Calculated properties

We ran r2SCAN+rVV10 on hexagonal ordered AlSb₀.₅As₀.₅ (P6₃mc, No. 186) and found that its compression modulus is 65 GPa.

When a (101̄1)-oriented surface of hexagonal Pd₃Ni₃Ti₂ (P6₃/mmc, No. 194) (spin-unpolarized) is calculated with r2SCAN meta-GGA, the E_surf is 2.15 J m⁻².

When hexagonal NbZrCAs (P6̄m2, No. 187) is calculated with r2SCAN meta-GGA, the computed E_g is 0.00 eV.

When CuZn7Ge8O23F (Pm) (no spin) is calculated with r2SCANh, the computed E_g is 0.53 eV.

When a (310)-oriented surface of tetragonal In₄Tl₃KTe₈ (P422, No. 89) is calculated with r2SCAN+rVV10, the E_surf is 0.36 J m⁻².

When orthorhombic AcLaN₂ (Pna2₁, No. 33) is calculated with r2SCAN+rVV10, the formation energy from the elements is -1.43 eV per atom.

We ran r2SCAN meta-GGA on orthorhombic Pd₃As₂P₄ (Pbca, No. 61) and found that its density is 6.25 g/cm^3, its decomposition energy (negative if stable) is 83 meV/atom, its E_coh is 3.87 eV per atom and its DOS at E_F is 0.21 per eV per atom.

When rhombohedral IrLa₂Te (R3̄m, No. 166) is calculated with r2SCAN+rVV10, the atomic volume is 29.9 Å3/atom.

We ran r2SCAN+rVV10 on monoclinic BiKSe₂ (C2/c, No. 15) and found that its formation energy from the elements is -0.86 eV per atom.

When monoclinic La₂OTe₂ (P2₁/c, No. 14) is calculated with r2SCAN meta-GGA, the atomic volume is 29.4 Å3/atom.

We ran r2SCAN meta-GGA on tetragonal Rh₅Co₂Mg₄As₃P₃ (P4/mmm, No. 123) and found that its formation energy from the elements is -0.67 eV per atom.

When tetragonal ThCr₄La₁₁N₂₀ (P4, No. 75) is calculated with r2SCAN meta-GGA, the specific surface energy of the easiest face in its most favourable termination is 1.10 J m⁻² and the WF of the most easily formed facet in its most stable termination is 1.39 eV.

We ran r2SCAN meta-GGA on orthorhombic Nb₂HfCa₂RbCsO₁₀ (Pmc2₁, No. 26) and found that its degree of flatness of the equilibrium particle shape is 7.57, its fraction of the Wulff shape covered by the predominant {hkl} family is 83 % and its weighted surface energy of the Wulff shape is 0.22 J m⁻².

When NaLiBiSbSe4 (P2/m) is calculated with G0W0 with spin-orbit coupling, the computed E_g is 1.22 eV.

We ran r2SCAN meta-GGA on tetragonal Sn₅Pt₃ (I4/m, No. 87) and found that its computed E_g is 0.00 eV.

We ran r2SCAN+rVV10 on K2NiF4-type rubidium tetrachlorocadmate and found that its net spin moment is 0.00 μ_B/atom.